{"formula": "EuSnP", "sg": "P4/nmm", "xc": "r²SCAN+rVV10", "unscreened Drude plasma energy [eV]": 4.04, "lowest unscreened intraband plasma energy over electric-field directions [eV]": 2.27, "lowest plasmon excitation energy [eV]": 13.41, "percentage of solar radiation absorbed by an opaque slab [%]": 49, "T_lum (film thickness 10 nm) [%]": 44, "hyperbolic bandwidth [eV]": 0.24}
{"formula": "Cs2RbTl2Br7", "sg": "I4/mmm", "xc": "r²SCAN+rVV10", "unscreened Drude plasma energy [eV]": 2.27, "lowest unscreened intraband plasma energy over electric-field directions [eV]": 0.06, "lowest plasmon excitation energy [eV]": 1.38, "interband threshold energy E_ib [eV]": 2.07, "above-plasmon transparency window width [eV]": 0.69, "percentage of solar radiation absorbed by an opaque slab [%]": 74}
{"formula": "In3TaZr4", "sg": "I4/mmm, No. 139", "xc": "DFT-r2SCAN", "unscreened Drude plasma energy [eV]": 1.86, "lowest unscreened intraband plasma energy over electric-field directions [eV]": 1.66, "lowest plasmon excitation energy [eV]": 14.79, "percentage of solar radiation absorbed by an opaque slab [%]": 43, "T_lum (film thickness 10 nm) [%]": 17, "hyperbolic bandwidth [eV]": 0.00}
{"formula": "Pd4Mg2ScCa", "sg": "R-3m, No. 166", "xc": "DFT-r2SCAN", "unscreened Drude plasma energy [eV]": 5.76, "lowest unscreened intraband plasma energy over electric-field directions [eV]": 5.22, "lowest plasmon excitation energy [eV]": 10.82, "plasmonic figure of merit −ε′/ε″ at 633 nm": 0.73, "percentage of solar radiation absorbed by an opaque slab [%]": 29, "T_lum (film thickness 10 nm) [%]": 43}
{"formula": "Pd7SnAs2", "sg": "I4/mmm", "xc": "DFT-r2SCAN", "unscreened Drude plasma energy [eV]": 4.21, "lowest unscreened intraband plasma energy over electric-field directions [eV]": 3.65, "plasmonic figure of merit −ε′/ε″ at 633 nm": 0.45, "percentage of solar radiation absorbed by an opaque slab [%]": 38, "T_lum (film thickness 10 nm) [%]": 30, "hyperbolic bandwidth [eV]": 0.00}
{"formula": "Y2Ru2Sn2C", "sg": "C2/m", "xc": "DFT-r2SCAN", "unscreened Drude plasma energy [eV]": 3.35, "lowest unscreened intraband plasma energy over electric-field directions [eV]": 2.35, "lowest plasmon excitation energy [eV]": 15.81, "percentage of solar radiation absorbed by an opaque slab [%]": 50, "T_lum (film thickness 10 nm) [%]": 32, "hyperbolic bandwidth [eV]": 0.00}
{"formula": "SnCo2Ge", "sg": "P21/c, No. 14", "xc": "DFT-r2SCAN", "unscreened Drude plasma energy [eV]": 3.07, "lowest unscreened intraband plasma energy over electric-field directions [eV]": 2.15, "lowest plasmon excitation energy [eV]": 17.89, "percentage of solar radiation absorbed by an opaque slab [%]": 49, "T_lum (film thickness 10 nm) [%]": 31, "hyperbolic bandwidth [eV]": 0.00}
{"formula": "La2YCu9", "sg": "R-3m", "xc": "DFT-r2SCAN", "unscreened Drude plasma energy [eV]": 3.13, "lowest unscreened intraband plasma energy over electric-field directions [eV]": 2.44, "lowest plasmon excitation energy [eV]": 12.09, "plasmonic figure of merit −ε′/ε″ at 633 nm": 0.62, "percentage of solar radiation absorbed by an opaque slab [%]": 33, "T_lum (film thickness 10 nm) [%]": 27}
{"formula": "Ga4Pt2ScCa", "sg": "Amm2, No. 38", "xc": "DFT-r2SCAN", "unscreened Drude plasma energy [eV]": 4.70, "lowest unscreened intraband plasma energy over electric-field directions [eV]": 4.18, "lowest plasmon excitation energy [eV]": 14.10, "plasmonic figure of merit −ε′/ε″ at 633 nm": 0.02, "percentage of solar radiation absorbed by an opaque slab [%]": 41, "T_lum (film thickness 10 nm) [%]": 24}
{"formula": "Co3Ni2", "sg": "P4/mmm", "xc": "DFT-r2SCAN", "unscreened Drude plasma energy [eV]": 7.03, "lowest unscreened intraband plasma energy over electric-field directions [eV]": 6.57, "lowest plasmon excitation energy [eV]": 11.91, "plasmonic figure of merit −ε′/ε″ at 633 nm": 0.42, "percentage of solar radiation absorbed by an opaque slab [%]": 29, "T_lum (film thickness 10 nm) [%]": 19}
{"formula": "ZnPt6Zr", "sg": "P4/mmm, No. 123", "xc": "DFT-r2SCAN", "unscreened Drude plasma energy [eV]": 4.50, "lowest unscreened intraband plasma energy over electric-field directions [eV]": 4.21, "lowest plasmon excitation energy [eV]": 21.65, "percentage of solar radiation absorbed by an opaque slab [%]": 41, "T_lum (film thickness 10 nm) [%]": 14, "hyperbolic bandwidth [eV]": 0.00}
{"formula": "CoVB3", "sg": "Cmcm, No. 63", "xc": "DFT-r2SCAN", "unscreened Drude plasma energy [eV]": 3.60, "lowest unscreened intraband plasma energy over electric-field directions [eV]": 2.70, "percentage of solar radiation absorbed by an opaque slab [%]": 43, "T_lum (film thickness 10 nm) [%]": 21, "hyperbolic bandwidth [eV]": 0.00, "absorptive part ε_2 of the interband dielectric function averaged from 800 to 2500 nm": 37}